formula; symmetry; theory; remark; result
Au3AgZn4; R-3m; MACE-MPA-0 (machine-learned potential); -; "C44 14.84 GPa; VRH Poisson's ratio 0.427; longitudinal wave speed cL in a polycrystal 3.240 km/s; polycrystalline transverse sound velocity 1.154 km/s; Debye temperature from elastic wave velocities 154.5 K"
KAsSeO6; P312; SevenNet-0 (machine-learned potential); -; "C44 17.24 GPa; VRH Poisson's ratio 0.281; longitudinal wave speed cL in a polycrystal 5.399 km/s; polycrystalline transverse sound velocity 2.981 km/s; Debye temperature from elastic wave velocities 408.9 K"
Sr4Mg3Ag; P4/mmm; PET-OMAD-S (machine-learned potential); -; "C44 19.01 GPa; VRH Poisson's ratio 0.233; longitudinal wave speed cL in a polycrystal 3.529 km/s; polycrystalline transverse sound velocity 2.082 km/s; Debye temperature from elastic wave velocities 213.8 K"
Ti2Pt2GeSi; R3m; PET-OMAD-S (machine-learned potential); -; "C44 56.16 GPa; VRH Poisson's ratio 0.329"
Ir3RhIn4; I4/mmm; MACE-MPA-0 (machine-learned potential); doubtful: the cell is unstable against strain in DFT; "C44 81.75 GPa; VRH Poisson's ratio 0.389; longitudinal wave speed cL in a polycrystal 4.010 km/s; polycrystalline transverse sound velocity 1.710 km/s; Debye temperature from elastic wave velocities 223.5 K"
CaRh2GaGe; P4/nmm; PET-OMAD-S (machine-learned potential); -; "C44 33.66 GPa; VRH Poisson's ratio 0.374; longitudinal wave speed cL in a polycrystal 4.715 km/s; polycrystalline transverse sound velocity 2.112 km/s; Debye temperature from elastic wave velocities 273.4 K"
AgAlO2; I-42d; DFT (PBEsol); -; "C44 8.17 GPa; VRH Poisson's ratio 0.441; longitudinal wave speed cL in a polycrystal 5.176 km/s; polycrystalline transverse sound velocity 1.682 km/s; Debye temperature from elastic wave velocities 245.4 K"
Ru2PtGa3; P4/mmm; PET-OMAD-S (machine-learned potential); -; "C44 76.46 GPa; VRH Poisson's ratio 0.340; longitudinal wave speed cL in a polycrystal 4.864 km/s; polycrystalline transverse sound velocity 2.397 km/s; Debye temperature from elastic wave velocities 334.9 K"
Ti4InSiC2; P-6m2; SevenNet-0 (machine-learned potential); -; "C44 67.03 GPa; VRH Poisson's ratio 0.312; longitudinal wave speed cL in a polycrystal 6.614 km/s; polycrystalline transverse sound velocity 3.457 km/s; Debye temperature from elastic wave velocities 477.1 K"
TaMoN2; P-6m2; PET-OMAD-S (machine-learned potential); -; "C44 256.6 GPa; VRH Poisson's ratio 0.247; longitudinal wave speed cL in a polycrystal 6.993 km/s; polycrystalline transverse sound velocity 4.052 km/s; Debye temperature from elastic wave velocities 617.2 K"
Sc3Rh2In3; P-62m; PET-OMAD-S (machine-learned potential); -; "C44 59.67 GPa; VRH Poisson's ratio 0.279; longitudinal wave speed cL in a polycrystal 4.719 km/s; polycrystalline transverse sound velocity 2.611 km/s; Debye temperature from elastic wave velocities 323.5 K"
Tl2LiMnH6; P-3m1; MACE-MPA-0 (machine-learned potential); -; "C44 2.04 GPa; VRH Poisson's ratio 0.326; longitudinal wave speed cL in a polycrystal 1.973 km/s; polycrystalline transverse sound velocity 1.002 km/s; Debye temperature from elastic wave velocities 141.7 K"
BaAu2Ga2; I4/mmm; PET-OMat-S (machine-learned potential); -; "C44 23.56 GPa; VRH Poisson's ratio 0.370; longitudinal wave speed cL in a polycrystal 2.881 km/s; polycrystalline transverse sound velocity 1.309 km/s; Debye temperature from elastic wave velocities 152.4 K"
NbMo6; R-3; MACE-MPA-0 (machine-learned potential); -; "C44 138.2 GPa; VRH Poisson's ratio 0.345; longitudinal wave speed cL in a polycrystal 6.701 km/s; polycrystalline transverse sound velocity 3.263 km/s; Debye temperature from elastic wave velocities 433.0 K"
LaYGa2; P4/mmm; PET-OMat-S (machine-learned potential); -; "C44 44.62 GPa; VRH Poisson's ratio 0.313; longitudinal wave speed cL in a polycrystal 3.854 km/s; polycrystalline transverse sound velocity 2.010 km/s; Debye temperature from elastic wave velocities 229.7 K"
Cr2WMoN4; P3m1; PET-OMAD-S (machine-learned potential); -; "C44 211.5 GPa; VRH Poisson's ratio 0.248"
Zr6TiBi2; P-62m; PET-OMAD-S (machine-learned potential); -; "C44 55.76 GPa; VRH Poisson's ratio 0.322"
Sc4Pd2Al; R-3m; PET-OMat-S (machine-learned potential); -; "C44 34.59 GPa; VRH Poisson's ratio 0.372; longitudinal wave speed cL in a polycrystal 4.738 km/s; polycrystalline transverse sound velocity 2.139 km/s; Debye temperature from elastic wave velocities 263.0 K"
MnFe2ZnN; P4/mmm; PET-OMat-S (machine-learned potential); -; "C44 48.72 GPa; VRH Poisson's ratio 0.243; longitudinal wave speed cL in a polycrystal 4.855 km/s; polycrystalline transverse sound velocity 2.829 km/s; Debye temperature from elastic wave velocities 421.9 K"
CoAu2CuSn4; P3m1; PET-OMat-S (machine-learned potential); -; "C44 34.47 GPa; VRH Poisson's ratio 0.366; longitudinal wave speed cL in a polycrystal 3.412 km/s; polycrystalline transverse sound velocity 1.569 km/s; Debye temperature from elastic wave velocities 191.6 K"
SnGeSi4; I-4m2; PET-OMat-S (machine-learned potential); -; "C44 55.91 GPa; VRH Poisson's ratio 0.233; empirical-model Hv 6.868 GPa; longitudinal wave speed cL in a polycrystal 6.002 km/s; polycrystalline transverse sound velocity 3.542 km/s; Debye temperature from elastic wave velocities 409.8 K"
Rb3O4F; I4/mmm; SevenNet-l3i5 (machine-learned potential); -; "C44 7.98 GPa; VRH Poisson's ratio 0.266; longitudinal wave speed cL in a polycrystal 3.231 km/s; polycrystalline transverse sound velocity 1.824 km/s; Debye temperature from elastic wave velocities 216.3 K"
YTiIr2Al; I-4m2; MACE-MPA-0 (machine-learned potential); -; "C44 32.08 GPa; VRH Poisson's ratio 0.386; longitudinal wave speed cL in a polycrystal 4.322 km/s; polycrystalline transverse sound velocity 1.865 km/s; Debye temperature from elastic wave velocities 236.6 K"
Ti2Cr2AlC3 MAX phase; -; SevenNet-l3i5 (machine-learned potential); -; "C44 71.87 GPa; VRH Poisson's ratio 0.295"